Calculations on LiRuSn4 [I4/mcm] with r2SCAN meta-GGA yield an unscreened Drude plasma energy of 3.65 eV, a smallest principal Drude plasma energy ħω_p of 2.94 eV, a lowest plasmon excitation energy of 14.67 eV, a solar absorptance of an opaque sample of 46 %, a visible light transmission (VLT) through a 10 nm film of 17 % and a width of the hyperbolic region of 0.00 eV. Calculations on cubic CaCu$_{3}$O$_{4}$ [Pm-3n, No. 223] with r2SCAN meta-GGA yield an average volume per atom of 11 Å3/atom.